The reaction MgCl2* + CH3CN(g) → MgCl2(CH3CN)* at a top Mg atom (originally bonded to 5 O) on clean MgO(100) slab (1.41 nm² surface cell) was studied in rev-vdW-DF2//r2SCAN+rVV10 (remark: not checked against measurements; a state may be metastable), where its energy of reaction for ligand uptake equals -0.33 eV.

vacant O site near the boundary between non-crystalline La$_2$O$_3$ and non-crystalline HfO$_2$ (site in the amorphous HfO$_2$ film, 3.2 Å off interface 2, CN = 3 (Hf)) was studied in HSE06 (remark: one site in one model; a metastable level; this method missed its lab check), where its thermodynamic charge-state transition energy (+1/0) measured from the valence band top of amorphous La$_2$O$_3$ equals 3.45 eV, its conduction band minimum of amorphous La$_2$O$_3$ minus the (+1/0) charge transition level equals 1.27 eV, its thermodynamic charge-state transition energy (+1/0) measured from the valence band top of amorphous HfO$_2$ equals 4.20 eV and its conduction band minimum of amorphous HfO$_2$ minus the (+1/0) charge transition level equals 1.36 eV.

Within r2SCAN molecular dynamics, the recoil ejection of Br from the surface of a-HfO$_2$ with OH at 6.7 per nm², then bromine-substituted (Br for OH, 3.3 per nm²) (T = 0 K, cell area A = 1.19 nm², outward recoil ⊥ surface, Br bound to 2 substrate Hf atoms, height −2.00 Å relative to the topmost atom) (remark: not checked against measurements; a learned potential made the glass) is found to have an estimated residual outward kinetic energy of Br after escape, for a recoil energy of 7.567 eV of 1.50 eV.

Within HSE06, H_i near the interface of Al$_{0.25}$Ga$_{0.75}$As grown pseudomorphically on GaAs(001) (2.8 Å into the Al0.25Ga0.75As from interface 1, bonded to 1 As + 1 Ga at charge +1, bonded to 1 Al at charge -1) (remark: one site in one model) is found to have a net spin moment of the cell at charge 0 of 1 μ_B, a shortest bond distance from the H atom, to a neighbouring Ga, charge state 0 of 1.671 Å, a net atomic charge on the H atom from IAO population analysis, charge state 0 of -0.07 e and a largest atomic Hirshfeld spin population, on As, charge state 0 of 0.33 μ_B.

Within DD-r2SCAN, Si on Zr's site next to Si on Zr's site in monoclinic ZrO2 (P21/c) (in its lowest form at each charge) (remark: not checked against measurements) is found to have an Ω$_{rel}$ for q = +1 with E$_F$ at the valence-band maximum of -7.8 Å^3 and a relaxation volume ΔV$_{rel}$ of the +1 charge state, Fermi energy at the conduction band edge of -7.5 Å^3.

Within ωB97M-V//ωB97X-D3(BJ), the gas-phase dissociative ionization e⁻ + HfH(NMe2)2 → HfH(NMe2) + NMe2⁺ (rearranged) + 2 e⁻ (remark: not checked against measurements; the spin-orbit correction may lower a closed shell slightly too much) is found to have a thermochemical onset at 0 K of 9.69 eV.

Within r2SCAN + transition-state theory with a kT/h prefactor, a Si dangling bond (backed by three Si, a centre of the Pb family) near the interface of SiO$_2$ on Si$_{0.75}$Ge$_{0.25}$(110) strained to the silicon lattice (0.7 Å into the Si0.75Ge0.25 from interface 2, total charge 0, reaction: Si-H + H2O → Si-OH + H2) (remark: one path at one site in one model; the bonds that change differ from those named; the reactants have a lower arrangement; not checked against measurements) is found to have a log10(k$_{forward}$ [s⁻¹]), ZPE included, at 125 °C of -1.8 and a log10(k$_{forward}$ [s⁻¹]), ZPE included, at 400 °C of 4.5.

Within r2SCAN, (Be, Si) co-doped layered hexagonal AlN with 16.7% Be and 16.7% Si on the cation sites, layers held flat (cell and ions relaxed to zero stress, single Al$_{32}$Be$_8$Si$_8$N$_{48}$ SQS cell) (remark: not checked against measurements) is found to have an a-axis lattice constant of 3.205 Å and a c-axis length of 4.165 Å.

An O atom (bonded to 3 In; 3.92 Å from the defect) at interstitial H (charge +1; as a hydroxyl; nearest metals In at 2.5 Å, In at 2.7 Å, In at 2.9 Å, In at 3.2 Å and In at 3.3 Å) in indium gallium oxide (amorphous, 3 In per 1 Ga) was studied in r2SCAN (remark: such values missed their lab check; a learned potential made the glass), where its ¹⁷O quadrupole coupling C_Q (eQV_zz/h) equals 6.55 MHz and its quadrupolar asymmetry equals 0.42.

A Si atom (bonded to 1 H at 1.49 Å, 2 Si at 2.35 Å and 1 Ge at 2.40 Å; bonded to the added H; 1.5 Å into the Si0.75Ge0.25 from the Si0.75Ge0.25/SiO2 interface at the channel's upper face) at a Si vacancy with added H (charge -1; 2.6 Å into the Si0.75Ge0.25 from the Si0.75Ge0.25/SiO2 interface at the channel's upper face) in a stack of HfO$_2$/SiO$_2$/Si$_{0.75}$Ge$_{0.25}$(001) (channel strained to Si) was studied in r2SCAN ΔSCF on HSE06 geometries (remark: atoms' shifts narrowly missed their lab check; one small model of the interface; the alloy is an ordered stand-in; the frozen core made Si's shifts 12% too large in test molecules), where its change in the same atom's Si 2p binding energy on introducing the defect equals -0.30 eV.

a bilayer of GaSe-type Ga2SSe (Se-Ga-Ga-S from the bottom) on GaSe-type Ga2SSe (S-Ga-Ga-Se from the bottom) in AbbA BccB stacking (sites lettered from the bottom, anions in capitals) was studied in r2SCAN+rVV10 (remark: not checked against measurements), where its perpendicular distance between facing atomic planes of neighbouring layers equals 3.341 Å, its electrostatic potential difference (vacuum above minus vacuum below) equals -17.1 mV, its interlayer shear frequency ω$_S$ in the rigid-layer model equals 13.4 1/cm, its interlayer breathing mode frequency in the rigid-layer approximation equals 26.2 1/cm, its interlayer electrostatic potential difference (top minus bottom, averaged over each layer's atoms) equals -17.2 mV and its sheet density of electrons donated by the lower layer to the upper layer equals 0.57 ×10¹² cm⁻².

Within ωB97M-V/SMD//B3LYP-D4 with 12 explicit outer waters, the aqueous equilibrium [Sc(C2O4)(H2O)5]⁺ ⇌ [Sc(C2O4)(OH)(H2O)4] + H⁺ (ligand, in any protonation state: oxalate) (remark: this method missed its lab check; the method's mean absolute error on like measurements is 1.6 log units) is found to have a pKa value at 25 °C of 6.7 and a ΔG° of reaction at 25 °C of 38.3 kJ mol⁻¹.

Within r2SCAN, monoclinic β-Ga$_2$O$_3$ (C2/m) with 4.17% of the Ga atoms replaced by Te (1.6×10²¹ cm⁻³) (dopants: neutral and periodic, site neighbors: 6 O, lattice: undoped r2SCAN, site symmetry: m, SOC: off) (remark: not checked against measurements; another form is close in energy, and other methods may prefer it) is found to have a mean energy of the lowest minority-spin Te p level in the conduction band (above the valence band edge) of 4.52 eV, a bottom of the lowest minority-spin Te p level in the conduction band (above the valence band edge) of 4.22 eV, a top of the lowest minority-spin Te p level in the conduction band (above the valence band edge) of 4.72 eV, a filling of the lowest minority-spin Te p level in the conduction band of 0.0 % and a share on Te of the lowest minority-spin Te p level in the conduction band of 44 %.

Within LAK on r2SCAN geometries, an O atom (bonded to 1 In and 2 Ga; 3.69 Å from the defect) at an O vacancy (charge +2; the missing O was bonded to 4 Ga; nearest metals Ga at 2.1 Å, Ga at 2.3 Å, Ga at 2.4 Å, Ga at 2.7 Å and Ga at 3.1 Å) in indium gallium oxide (amorphous, 1 In per 5 Ga) (remark: such values missed their lab check; a learned potential made the glass; includes a lasting rearrangement of the glass) is found to have a ¹⁷O quadrupole coupling C_Q (eQV_zz/h) of 5.45 MHz.

Within r2SCAN, positive (interstitial-type) Frank partial with an Ar interstitial in cubic Si (Fd$\bar{3}$m) (Burgers vector 1/3⟨111⟩, line along ⟨110⟩, fault plane (111), core structure: 5/7 ring, with every atom fourfold, one defect per 15.4 Å of line) is found to have a shortest interatomic distance to Ar at the core in charge state 0 of 2.84 Å, a Löwdin Q(Ar), core site, charge state 0 of 0.16 e, a lowest-energy site to core center distance (q = 0) of 2.7 Å and an excess Voronoi volume of its most stable site in the clean dislocation core, for charge state 0 of 6.4 %.

Vacancy-assisted Pd migration in cubic Mo$_3$Si (Pm$\bar{3}$n) (substitutional on the Mo site, paired with V_Mo) was studied in optB86b-vdW on r2SCAN geometries (remark: not checked against measurements; an upper bound; activation energies built on it missed their lab check), where its E$_m$ along [010] equals 2.94 eV, its E$_m$ (3D), upper bound equals 3.13 eV and its maximum saddle-point energy of the dopant-moving jumps, with the lowest dopant–vacancy pair as zero equals 1.73 eV.